Simulation summary

Formula & Space group & Case & Method & Formation energy [eV] \\
\hline
Al4 Cu1 Rh5 & P4/mmm & neutral Al-on-Cu antisite defect (AlCu), 40-atom host supercell, chemical potentials taken from the elemental phases & DFT (r2SCAN) & -2.64 \\